Relaxed structures from a DFT study of Ti on C's site at the 30° Shockley partial in C (Fd-3m)

They can include metastable forms and reference structures, such as a clean host or a free molecule. Learned potentials proposed many of the starting structures, and made any amorphous part.

The defect in the dipole's cell (C575Ti, charge -2), relaxed in r2SCAN:
576
Lattice="13.4648 -12.3769 0.6472 12.7765 12.3769 -0.4994 0 0 10.0687" pbc="T T T"
C 7.858 4.352 -0.154
C 7.857 5.911 -0.166
C 10.811 3.853 -0.053
C 16.615 4.389 -0.074
C 12.253 5.911 -0.052
C 16.606 5.918 -0.088
C 9.327 6.43 -0.105
C 18.052 6.435 -0.134
C 9.339 7.984 -0.088
C 9.401 1.783 -0.02
C 13.77 1.803 0.019
C 10.846 2.311 -0.012
C 15.205 2.324 -0.003
C 15.176 3.864 -0.04
C 12.264 4.37 -0.041
C 13.708 6.425 -0.049
C 13.716 7.964 -0.036
C 10.814 8.49 -0.042
C 15.167 8.474 -0.046
C 10.853 10.035 0.005
C 15.192 10.012 -0.011
C 12.327 10.548 0.029
C 8.115 -0.292 0.135
C 12.393 -0.26 0.092
C 16.689 -0.245 0.116
C 9.506 0.238 0.079
C 13.823 0.258 0.077
C 8.14 -1.853 0.205
C 16.82 -1.8 0.202
C 18.007 0.322 0.191
C 18.371 -4.39 0.331
C 6.734 -3.94 0.308
C 6.734 -2.454 0.3
C 5.278 -4.427 0.37
C 19.867 -3.89 0.428
C 19.841 -2.36 0.412
C 3.85 -1.858 0.465
C 21.383 -1.792 0.594
C 3.886 -0.281 0.557
C 2.506 0.251 0.619
C 2.629 1.815 0.739
C 25.876 -0.261 0.757
C 21.522 -0.22 0.791
C 24.454 0.267 0.786
C 4.129 2.316 0.805
C 20.19 0.421 0.902
C 4.16 3.86 0.867
C 20.229 1.891 1.035
C 21.661 2.384 0.958
C 21.677 3.907 0.988
C 5.642 4.353 0.985
C 8.607 3.841 1.145
C 18.784 4.406 1.102
C 18.78 5.929 1.1
C 7.124 6.429 1.064
C 6.026 -0.436 1.2
C 7.182 1.744 1.158
C 8.638 2.294 1.191
C 17.363 2.359 1.221
C 12.999 3.857 1.228
C 17.341 3.887 1.179
C 10.069 4.366 1.183
C 14.445 4.374 1.218
C 10.06 5.914 1.172
C 14.434 5.911 1.205
C 11.524 6.427 1.201
C 15.881 6.427 1.184
C 11.535 7.972 1.217
C 15.886 7.958 1.192
C 12.999 8.482 1.232
C 11.653 0.252 1.341
C 15.957 0.259 1.346
C 11.59 1.796 1.272
C 15.934 1.813 1.264
C 13.032 2.315 1.265
C 13.034 10.025 1.273
C 14.492 10.539 1.275
C 11.745 -10.542 1.371
C 13.204 -10.028 1.378
C 13.237 -8.486 1.424
C 14.699 -7.976 1.445
C 13.228 -3.861 1.447
C 13.193 -2.32 1.418
C 10.285 -1.815 1.42
C 14.63 -1.803 1.417
C 10.224 -0.271 1.364
C 14.548 -0.256 1.363
C 18.897 -0.212 1.364
C 7.346 0.203 1.352
C 10.346 -7.961 1.457
C 10.35 -6.428 1.473
C 14.709 -6.433 1.468
C 11.797 -5.914 1.458
C 16.172 -5.924 1.504
C 11.784 -4.376 1.453
C 16.162 -4.377 1.499
C 8.884 -3.882 1.493
C 17.625 -3.859 1.545
C 8.859 -2.345 1.464
C 17.59 -2.307 1.505
C 6.008 -1.908 1.547
C 19.116 -6.462 1.633
C 7.453 -5.937 1.552
C 7.448 -4.417 1.551
C 19.055 -1.772 1.55
C 20.597 -4.395 1.714
C 4.555 -3.913 1.653
C 4.572 -2.391 1.668
C 22.075 -3.872 1.808
C 4.738 0.214 1.792
C 22.101 -2.318 1.862
C 23.603 -1.815 1.919
C 1.785 -0.27 1.857
C 0.368 0.259 1.889
C 23.708 -0.251 2.028
C 22.295 0.28 2.07
C 4.865 1.765 2.059
C 22.361 1.844 2.172
C 6.385 2.246 2.307
C 19.518 2.394 2.347
C 6.384 3.82 2.292
C 19.506 3.906 2.336
C 20.955 4.413 2.276
C 7.859 4.35 2.365
C 16.617 4.391 2.443
C 7.857 5.91 2.352
C 16.606 5.921 2.43
C 9.327 6.431 2.413
C 18.054 6.436 2.381
C 9.338 7.985 2.43
C 9.392 1.781 2.501
C 13.77 1.803 2.538
C 18.105 1.839 2.47
C 10.843 2.309 2.507
C 15.206 2.324 2.515
C 10.809 3.852 2.465
C 15.177 3.865 2.477
C 12.264 4.369 2.476
C 12.254 5.912 2.465
C 13.709 6.426 2.467
C 13.719 7.966 2.48
C 10.814 8.49 2.476
C 15.173 8.477 2.469
C 10.851 10.035 2.522
C 15.205 10.018 2.503
C 12.325 10.548 2.545
C 13.913 -10.55 2.622
C 12.394 -0.26 2.614
C 16.734 -0.243 2.61
C 9.466 0.24 2.61
C 13.819 0.257 2.6
C 18.161 0.279 2.592
C 11.034 -10.021 2.655
C 15.386 -10.035 2.651
C 11.062 -8.48 2.696
C 15.422 -8.493 2.705
C 12.516 -7.968 2.692
C 12.524 -6.428 2.712
C 9.624 -5.92 2.745
C 13.978 -5.916 2.72
C 9.614 -4.388 2.739
C 13.967 -4.374 2.716
C 11.053 -3.865 2.711
C 15.42 -3.859 2.734
C 11.022 -2.325 2.682
C 15.383 -2.315 2.699
C 8.118 -1.834 2.727
C 12.455 -1.805 2.664
C 16.829 -1.79 2.712
C 8.023 -0.301 2.662
C 16.897 -7.99 2.758
C 8.18 -6.443 2.784
C 16.909 -6.439 2.781
C 18.377 -4.365 2.842
C 6.715 -3.897 2.828
C 6.7 -2.353 2.821
C 18.38 -5.928 2.852
C 5.275 -4.417 2.886
C 19.854 -3.837 2.915
C 19.848 -2.259 2.9
C 3.886 -1.857 2.978
C 21.376 -1.767 3.115
C 3.991 -0.3 3.06
C 2.555 0.247 3.116
C 2.642 1.811 3.249
C 25.872 -0.26 3.273
C 21.515 -0.213 3.323
C 24.451 0.267 3.306
C 4.135 2.309 3.316
C 4.164 3.86 3.38
C 21.664 2.381 3.48
C 21.679 3.907 3.506
C 5.644 4.356 3.499
C 20.244 0.416 3.633
C 20.239 1.874 3.576
C 18.785 4.415 3.62
C 18.779 5.934 3.617
C 7.121 6.444 3.573
C 7.161 1.737 3.685
C 8.631 2.288 3.711
C 17.375 2.344 3.728
C 8.603 3.836 3.662
C 12.999 3.857 3.745
C 17.347 3.883 3.69
C 10.068 4.364 3.7
C 14.445 4.375 3.734
C 10.06 5.913 3.688
C 14.434 5.912 3.722
C 11.525 6.426 3.717
C 15.88 6.429 3.7
C 11.537 7.97 3.732
C 15.884 7.958 3.71
C 13.001 8.482 3.748
C 18.948 -0.2 3.848
C 11.591 1.797 3.788
C 15.946 1.813 3.778
C 13.032 2.316 3.782
C 13.039 10.025 3.785
C 14.497 10.54 3.786
C 11.745 -10.542 3.887
C 13.204 -10.026 3.894
C 13.237 -8.484 3.94
C 13.197 -2.317 3.935
C 10.287 -1.815 3.933
C 14.639 -1.799 3.933
C 10.23 -0.27 3.873
C 14.572 -0.254 3.872
C 7.27 0.202 3.937
C 11.655 0.252 3.851
C 16.003 0.267 3.851
C 10.346 -7.96 3.975
C 14.7 -7.973 3.962
C 10.351 -6.427 3.99
C 14.711 -6.429 3.985
C 11.798 -5.912 3.975
C 16.175 -5.918 4.02
C 11.786 -4.375 3.97
C 16.167 -4.369 4.015
C 8.885 -3.881 4.004
C 13.231 -3.858 3.964
C 8.861 -2.344 3.975
C 17.601 -2.293 4.017
C 19.117 -6.453 4.146
C 7.454 -5.935 4.059
C 7.449 -4.416 4.056
C 17.631 -3.845 4.059
C 19.064 -1.74 4.054
C 20.592 -4.361 4.218
C 4.551 -3.915 4.174
C 4.562 -2.397 4.204
C 5.982 -1.904 4.157
C 22.075 -3.861 4.322
C 22.102 -2.307 4.376
C 23.609 -1.811 4.437
C 1.801 -0.27 4.359
C 4.66 0.22 4.374
C 0.386 0.26 4.391
C 5.97 -0.432 4.522
C 23.729 -0.249 4.554
C 22.311 0.289 4.595
C 4.844 1.775 4.587
C 22.372 1.853 4.689
C 6.378 2.258 4.826
C 6.381 3.825 4.809
C 20.958 4.425 4.793
C 19.521 2.408 4.857
C 19.507 3.923 4.856
C 7.858 4.353 4.879
C 7.856 5.914 4.863
C 16.605 5.922 4.943
C 9.327 6.432 4.927
C 18.051 6.439 4.896
C 9.34 7.986 4.943
C 9.401 1.783 5.015
C 18.11 1.848 4.981
C 10.846 2.311 5.022
C 15.209 2.324 5.029
C 10.811 3.853 4.982
C 15.177 3.865 4.992
C 12.264 4.37 4.993
C 16.616 4.394 4.954
C 12.254 5.912 4.982
C 13.708 6.425 4.985
C 13.717 7.965 4.997
C 10.818 8.489 4.99
C 15.168 8.475 4.987
C 10.861 10.031 5.035
C 15.193 10.013 5.022
C 13.922 -10.548 5.133
C 12.396 -0.26 5.128
C 16.756 -0.235 5.128
C 9.506 0.238 5.115
C 13.83 0.258 5.112
C 18.183 0.295 5.077
C 13.774 1.803 5.053
C 12.337 10.547 5.06
C 11.044 -10.017 5.172
C 15.391 -10.035 5.164
C 11.068 -8.475 5.213
C 15.426 -8.492 5.218
C 12.52 -7.965 5.208
C 12.527 -6.425 5.228
C 13.981 -5.912 5.237
C 13.971 -4.37 5.233
C 11.053 -3.862 5.228
C 11.022 -2.323 5.199
C 15.392 -2.309 5.216
C 8.14 -1.852 5.24
C 12.457 -1.803 5.18
C 16.841 -1.781 5.229
C 8.115 -0.292 5.169
C 16.9 -7.989 5.273
C 8.18 -6.431 5.301
C 16.911 -6.436 5.296
C 9.625 -5.914 5.262
C 9.614 -4.383 5.256
C 6.734 -3.939 5.34
C 15.425 -3.854 5.25
C 6.733 -2.453 5.334
C 18.382 -5.924 5.367
C 5.277 -4.424 5.401
C 18.38 -4.357 5.357
C 19.855 -3.826 5.43
C 19.853 -2.24 5.421
C 3.851 -1.857 5.498
C 21.382 -1.758 5.63
C 3.887 -0.28 5.59
C 2.509 0.252 5.652
C 25.904 -0.261 5.782
C 21.562 -0.199 5.84
C 24.501 0.266 5.808
C 2.631 1.816 5.772
C 4.13 2.317 5.838
C 4.161 3.862 5.9
C 21.683 2.405 5.992
C 21.69 3.924 6.022
C 5.643 4.357 6.016
C 20.236 1.954 6.078
C 18.781 4.439 6.132
C 18.776 5.947 6.133
C 7.123 6.438 6.083
C 6.025 -0.435 6.234
C 7.182 1.745 6.192
C 8.637 2.294 6.225
C 17.368 2.371 6.234
C 8.606 3.841 6.178
C 17.342 3.898 6.198
C 10.069 4.366 6.217
C 10.061 5.914 6.205
C 14.434 5.912 6.239
C 11.525 6.427 6.235
C 15.881 6.428 6.217
C 15.886 7.959 6.226
C 11.591 1.797 6.306
C 15.947 1.82 6.293
C 13.033 2.315 6.298
C 13 3.857 6.262
C 14.446 4.375 6.25
C 11.537 7.971 6.25
C 13.001 8.482 6.266
C 13.039 10.025 6.307
C 14.496 10.539 6.309
C 11.768 -10.538 6.398
C 13.216 -10.024 6.408
C 14.646 -1.795 6.45
C 10.226 -0.271 6.399
C 14.577 -0.251 6.385
C 18.908 -0.164 6.362
C 7.345 0.203 6.386
C 11.655 0.253 6.374
C 16.007 0.271 6.368
C 20.275 0.485 6.387
C 13.244 -8.481 6.456
C 14.704 -7.972 6.478
C 10.355 -7.95 6.49
C 10.356 -6.42 6.506
C 14.713 -6.428 6.501
C 11.801 -5.908 6.491
C 16.177 -5.917 6.537
C 11.789 -4.371 6.486
C 16.169 -4.367 6.531
C 8.885 -3.878 6.527
C 13.234 -3.856 6.48
C 8.86 -2.343 6.498
C 13.202 -2.315 6.451
C 17.606 -2.286 6.539
C 10.287 -1.814 6.455
C 7.454 -5.927 6.585
C 7.449 -4.411 6.584
C 17.633 -3.844 6.577
C 6.008 -1.907 6.582
C 19.059 -1.727 6.581
C 19.117 -6.456 6.661
C 20.598 -4.378 6.726
C 4.555 -3.912 6.686
C 4.571 -2.39 6.702
C 22.079 -3.868 6.834
C 4.738 0.214 6.826
C 22.11 -2.316 6.887
C 23.626 -1.819 6.945
C 1.792 -0.269 6.892
C 0.381 0.26 6.924
C 23.793 -0.255 7.037
C 22.436 0.28 7.068
C 4.865 1.765 7.093
C 22.423 1.872 7.192
C 6.385 2.247 7.34
C 19.51 2.484 7.346
C 6.384 3.821 7.325
C 20.964 4.439 7.308
C 19.503 3.961 7.366
C 7.858 4.352 7.396
C 7.857 5.913 7.381
C 9.327 6.431 7.445
C 18.052 6.443 7.417
C 9.392 1.782 7.535
C 18.096 1.882 7.478
C 10.843 2.309 7.54
C 15.208 2.325 7.546
C 10.809 3.852 7.499
C 15.177 3.865 7.51
C 12.264 4.369 7.51
C 16.616 4.392 7.474
C 12.254 5.912 7.499
C 16.606 5.922 7.463
C 13.709 6.425 7.502
C 9.34 7.984 7.461
C 13.719 7.966 7.515
C 10.816 8.489 7.509
C 15.173 8.477 7.505
C 15.206 10.017 7.539
C 12.402 -0.258 7.643
C 9.467 0.24 7.644
C 13.832 0.259 7.626
C 18.161 0.38 7.568
C 13.774 1.804 7.569
C 10.858 10.033 7.555
C 12.331 10.547 7.581
C 13.92 -10.549 7.656
C 11.068 -10.004 7.68
C 15.389 -10.035 7.685
C 11.079 -8.466 7.728
C 15.424 -8.493 7.738
C 12.525 -7.96 7.725
C 12.53 -6.422 7.745
C 13.971 -4.369 7.749
C 11.056 -3.861 7.744
C 11.025 -2.323 7.715
C 15.399 -2.306 7.736
C 12.459 -1.803 7.696
C 8.023 -0.3 7.697
C 16.773 -0.216 7.658
C 16.898 -7.991 7.791
C 8.185 -6.427 7.818
C 16.908 -6.441 7.814
C 9.629 -5.911 7.779
C 13.982 -5.912 7.754
C 9.617 -4.382 7.773
C 15.425 -3.856 7.767
C 8.118 -1.833 7.761
C 16.856 -1.776 7.756
C 18.38 -5.93 7.883
C 5.274 -4.413 7.922
C 18.374 -4.372 7.872
C 6.715 -3.895 7.863
C 19.866 -3.858 7.931
C 6.7 -2.351 7.856
C 19.847 -2.296 7.949
C 20.484 0.568 7.873
C 3.886 -1.857 8.014
C 21.409 -1.774 8.143
C 3.991 -0.3 8.097
C 2.555 0.247 8.154
C 25.886 -0.26 8.313
C 21.67 -0.19 8.263
C 24.477 0.268 8.337
C 2.642 1.811 8.285
C 4.134 2.309 8.351
C 4.163 3.858 8.415
C 20.297 1.931 8.478
C 21.706 2.427 8.493
C 21.699 3.934 8.536
C 5.644 4.354 8.532
C 7.123 6.436 8.606
C 7.16 1.737 8.719
C 8.631 2.289 8.745
C 8.603 3.838 8.696
C 17.343 3.886 8.726
C 10.067 4.364 8.734
C 18.78 4.427 8.654
C 10.06 5.913 8.723
C 18.777 5.941 8.655
C 15.88 6.427 8.736
C 15.884 7.956 8.745
C 11.592 1.797 8.821
C 15.941 1.816 8.812
C 13.033 2.316 8.815
C 17.365 2.351 8.76
C 13 3.857 8.779
C 14.445 4.374 8.768
C 14.434 5.911 8.757
C 11.524 6.426 8.752
C 11.536 7.971 8.768
C 13 8.482 8.784
C 13.037 10.025 8.823
C 14.496 10.539 8.824
C 11.757 -10.538 8.921
C 13.209 -10.025 8.93
C 10.232 -0.269 8.906
C 14.57 -0.252 8.901
C 11.658 0.253 8.883
C 15.995 0.271 8.886
C 13.239 -8.484 8.975
C 14.699 -7.976 8.997
C 10.36 -7.944 9.007
C 10.358 -6.418 9.024
C 14.708 -6.436 9.019
C 11.802 -5.907 9.009
C 11.788 -4.372 9.003
C 16.154 -4.393 9.049
C 8.886 -3.88 9.038
C 13.233 -3.857 8.998
C 8.862 -2.343 9.01
C 13.199 -2.316 8.967
C 10.288 -1.814 8.966
C 14.64 -1.798 8.966
C 7.27 0.202 8.971
C 7.454 -5.931 9.095
C 16.166 -5.931 9.054
C 7.449 -4.414 9.092
C 17.601 -3.885 9.096
C 17.589 -2.347 9.074
C 19.116 -6.458 9.179
C 4.551 -3.916 9.211
C 4.561 -2.398 9.24
C 19.058 -2.051 9.179
C 5.982 -1.904 9.193
Ti 19.467 -0.23 9.173
C 20.598 -4.383 9.256
C 22.078 -3.871 9.355
C 22.113 -2.318 9.409
C 1.797 -0.27 9.401
C 4.66 0.22 9.41
C 0.379 0.259 9.434
C 23.609 -1.815 9.469
C 5.97 -0.432 9.558
C 23.717 -0.246 9.576
C 22.302 0.298 9.606
C 4.843 1.774 9.622
C 22.368 1.861 9.72
C 6.381 3.824 9.844
C 20.957 4.418 9.824
C 6.378 2.258 9.861
C 19.513 2.37 9.876
C 19.506 3.903 9.871
C 18.075 1.835 10.032
C 13.918 -10.55 10.172
C 11.042 -10.016 10.206
C 15.388 -10.038 10.201
C 11.068 -8.474 10.248
C 12.519 -7.967 10.245
C 11.021 -2.324 10.232
C 12.455 -1.804 10.213
C 15.423 -8.496 10.255
C 16.896 -7.995 10.309
C 8.178 -6.435 10.336
C 12.525 -6.427 10.264
C 16.905 -6.447 10.332
C 9.625 -5.916 10.297
C 13.978 -5.917 10.272
C 9.613 -4.385 10.291
C 13.965 -4.376 10.268
C 11.053 -3.863 10.262
C 15.415 -3.865 10.285
C 15.38 -2.321 10.253
C 18.377 -5.94 10.406
